Simulation summary

- h-BN-type magnesium oxide: hybrid DFT (HSE06) theoretical smallest valence-to-conduction band separation at the same k-point 5.05 eV, density ρ 3.04 g/cm^3, E$_{compound}$ − E$_{competing}$ phases 50 meV per atom; vs observed: MgO (Fm-3m): density = 3.58 g/cm³ (Irtran 5); MgO (magnesia, Fm-3m): band gap = 7.8 eV
- monoclinic LaBi$_3$S$_6$ in P2$_1$/c: hybrid DFT (HSE06) theoretical smallest valence-to-conduction band separation at the same k-point 2.13 eV
- monoclinic VSbO$_4$ (vanadium antimonate) in C2: hybrid DFT (HSE06) theoretical smallest valence-to-conduction band separation at the same k-point 2.82 eV
- SnSe2 in P42/nmc: HSE06+D3 theoretical smallest valence-to-conduction band separation at the same k-point 1.15 eV, density ρ 5.48 g/cm^3, E$_{compound}$ − E$_{competing}$ phases 74 meV per atom; vs observed: SnSe2 (CdI2 type, P-3m1): smallest direct gap = 1.62 eV (single crystal, 300 K, forbidden direct transitions, optical absorption edge); SnSe2 (trigonal, P-3m1): density = 6.01 g/cm³
- orthorhombic Pb$_2$DyTaO$_6$ in Pnma: hybrid DFT (HSE06) (remark: 4f levels left out) theoretical smallest valence-to-conduction band separation at the same k-point 3.97 eV
- rhombohedral Sr$_2$CuO$_2$Cl in R$\bar{3}$m: hybrid DFT (HSE06) theoretical smallest valence-to-conduction band separation at the same k-point 4.28 eV
- orthorhombic KCaBr$_2$Cl in Cmcm: hybrid DFT (HSE06) theoretical smallest valence-to-conduction band separation at the same k-point 6.00 eV
- tetragonal ThMn$_2$SiAs$_4$ in I$\bar{4}$2m: hybrid DFT (HSE06) theoretical smallest valence-to-conduction band separation at the same k-point 0.68 eV